## cyclo[C(CHCH2)CHCHCHCHCH]_ads → cyclo[C(CHCH)CHCHCHCHCH]_ads + H_ads at the ruthenium (0001) surface
rev-vdW-DF2 results
remark: not checked against measurements
reaction energy (each species adsorbed separately): -0.22 eV